crystal	symmetry	case	theory	δIS(¹²¹Sb) [mm/s]
Sb(SO4)Cl	P21/m, #11	element: Sb	r2SCAN, calibrated	-7.81